First-principles data

Mg₃(BO₃)₂ [Pnnm], (011) face by r2SCAN -> surface energy per unit area 0.92 J/m²
SrPdPtAs2 [P21/c], (102) surface by r²SCAN+rVV10 (remark: perhaps lowered by a distortion) -> surface energy per unit area 0.94 J/m²
Au4(SO4)Te [P213], (210) surface by r2SCAN -> surface energy per unit area 0.14 J/m²
HfVBr6 [R3], (0001) surface by r²SCAN+U -> surface energy per unit area 0.02 J/m²
Ti₃TlN [Pm-3m], (111) face by r2SCAN -> surface energy per unit area 1.76 J/m²
SbAsTe3 [C2/m], (401) surface by r²SCAN+rVV10 -> surface energy per unit area 0.23 J/m²
CuAu-ordered In₀.₅Ga₀.₅Sb, (110) face by r2SCAN -> surface energy per unit area 0.59 J/m²
Hf₃O [R-3c], (21-31) face by PBEsol -> surface energy per unit area 2.21 J/m²
V6RhCu [Pm-3], (110) surface by r2SCAN -> surface energy per unit area 3.13 J/m²
NaCaNdF₆ [P3], (11-21) face by r2SCAN -> surface energy per unit area 0.82 J/m²
BeSnAsP [Cc], (010) face by r2SCAN -> surface energy per unit area 0.89 J/m²
AgZnGaS₃ [Cm], (51-2) face by r2SCAN -> surface energy per unit area 0.49 J/m²